| Formula | Symmetry | System | Method | Surface energy γ [J m⁻²] |
|---|---|---|---|---|
| RhKCs$_{2}$F$_{6}$(110) slab | No. 225 | 12.7 Å film | hybrid DFT (HSE06) | 0.35 |